Calculated properties

crystal; symmetry; case; functional; result
orthorhombic ordered In₀.₂₅Ga₀.₅Al₀.₂₅Sb; Fmm2, No. 42; -; DFT (r2SCAN); V/N 30.5 A^3/atom
ScZr3Cu4; P4/mmm; -; DFT (PBEsol); V/N 16.7 A^3/atom
hexagonal Sc₃FeGa₃Ge₂; P-62m, No. 189; +2% isotropic strain within the (10-10) plane; LAK; average DOS within approximately ±0.2 eV of the Fermi level 0.246 states/eV per atom
cubic Laves phase HfMo₂; -; -; PBEsol+SOC; average DOS within approximately ±0.2 eV of the Fermi level 0.523 states/eV per atom